Crystal	Symmetry	Case	Method	Remark	E_f [eV]
Cs2MnSe2	Ibam	neutral Mn vacancy defect, pure-element reservoirs, 30-atom supercell	HSE06	not the ground state; doubtful: it includes the strain energy of another functional's geometry	3.8
CuAlSe2	P4_2/m	neutral Al antisite on the Se site, pure-element reservoirs, 32-atom supercell	r2SCAN+D3(BJ)-ATM	-	3.4
Hg2Zn5Te7	R3m	neutral Hg vacancy defect (site 1 of 2), pure-element reservoirs, 42-atom supercell	PET-MAD-S 1.6 (machine-learned potential)	-	1.2
Pd2CuSn	P4/mmm	neutral Sn antisite on the Cu site, pure-element reservoirs, 32-atom supercell	rev-vdW-DF2	doubtful: it includes the strain energy of another functional's geometry	1.8
PtNb2S4Se2	C2/m	neutral Pt antisite on the S site (next to 3 Nb), pure-element reservoirs, 27-atom supercell	HSE06	doubtful: it includes the strain energy of another functional's geometry	1.6
Au12AgZn3	P4/mmm	neutral Au vacancy defect (site 3 of 5), pure-element reservoirs, 32-atom supercell	MACE-MPA-0 (machine-learned potential)	-	0.4
Zr3Mo3N4	R32	neutral N self-interstitial, pure-element reservoirs, 40-atom supercell	MACE-MPA-0 (machine-learned potential)	-	-1.0
BaHfAs2	R-3m	neutral Hf antisite on the Ba site, pure-element reservoirs, 28-atom supercell	HSE06	doubtful: it includes the strain energy of another functional's geometry	2.3
ZrTi2N3	I4/mmm	neutral Zr vacancy defect, pure-element reservoirs, 30-atom supercell	SevenNet-l3i5 (machine-learned potential)	-	3.1
ZrSi2C3	Pmm2	neutral H interstitial, 24-atom cell, from the pure elements	HSE06	doubtful: it includes the strain energy of another functional's geometry	0.7
SrCu2Al3	Cmcm	neutral Al vacancy (7-fold site), 24-atom cell, from the pure elements	optB88-vdW	doubtful: it includes the strain energy of another functional's geometry	1.5
ordered Sc0.5Al0.5N	P2/m	neutral Al vacancy defect (site 1 of 2), pure-element reservoirs, 48-atom supercell	AM05	doubtful: it includes the strain energy of another functional's geometry	7.2
Sr2MgPt4Ga3	P-4m2	neutral Pt-on-Ga antisite (8-fold site), 40-atom cell, from the pure elements	PBEsol	-	0.5
HfNi11P	C2/m	neutral Ni vacancy defect (next to 10 Ni), pure-element reservoirs, 26-atom supercell	HSE06	doubtful: it includes the strain energy of another functional's geometry	-3.1
Sc5CuS8	F-43m	neutral Sc vacancy defect (4-fold site), pure-element reservoirs, 28-atom supercell	r2SCAN	-	7.6
ordered Si0.5Ge0.5O2	Cmmm	neutral O vacancy defect (next to 2 Ge and 1 Si), pure-element reservoirs, 24-atom supercell	r2SCAN	-	5.2
MgZn5S5Te	P3m1	neutral S vacancy defect (site 1 of 5), pure-element reservoirs, 48-atom supercell	r2SCAN+D3(BJ)-ATM	-	4.4
SrLaAsS	R3m	neutral S self-interstitial, pure-element reservoirs, 28-atom supercell	SevenNet-0+D3(BJ) (machine-learned potential)	-	-0.1
Li2TlMnBr6	P-1	neutral Li interstitial, 30-atom cell, from the pure elements	WC	doubtful: it includes the strain energy of another functional's geometry	-2.4
KFeCr2O8	C2/m	neutral Cr vacancy defect, pure-element reservoirs, 36-atom supercell	r2SCAN	not the ground state; doubtful	9.8
ReAgF6	R-3	neutral Ag self-interstitial, pure-element reservoirs, 32-atom supercell	PBEsol	doubtful	1.4
MgRh3B	Pm-3m	neutral B vacancy defect, pure-element reservoirs, 35-atom supercell	PBEsol	-	1.1
TiAlNb2C4	P-1	neutral C vacancy (next to 1 Al, 3 Nb and 2 Ti), 32-atom cell, from the pure elements	HSE06	doubtful: it includes the strain energy of another functional's geometry	0.3
Y3O	P6_322	neutral O self-interstitial, Y-rich case, periodic cell with 24 atoms	PBEsol	-	-0.1
Ba3Sc2Sb4	C2/m	neutral Ba vacancy defect (12-fold site), pure-element reservoirs, 36-atom supercell	MS0	doubtful: it includes the strain energy of another functional's geometry	3.3
ScPd2AgGa2	P-3m1	neutral Pd antisite on the Ga site, pure-element reservoirs, 36-atom supercell	rev-vdW-DF2	doubtful: it includes the strain energy of another functional's geometry	0.2
Rb3CrH6	Fm-3m	neutral Rb vacancy defect (12-fold site), pure-element reservoirs, 40-atom supercell	HSE06	doubtful: it includes the strain energy of another functional's geometry	3.6
Ti2TaRu6Al3	P-3m1	neutral Ti vacancy defect, pure-element reservoirs, 36-atom supercell	PET-OMAD-S (machine-learned potential)	-	5.2
Pd8AuSn6	R-3	neutral Sn vacancy defect, pure-element reservoirs, 30-atom supercell	MACE-MPA-0 (machine-learned potential)	-	2.0
Zr2TiAl3	P6_3/mmc	neutral Al antisite on the Zr site, pure-element reservoirs, 36-atom supercell	r2SCAN	-	1.0
Sc8Se	P-62m	neutral Sc vacancy defect (12-fold site), Se-rich case, periodic cell with 27 atoms	LDA	doubtful: it includes the strain energy of another functional's geometry	1.7
HfGa2	Cmmm	neutral Hf vacancy, 36-atom cell, Hf-rich	MACE-MPA-0 (machine-learned potential)	-	2.0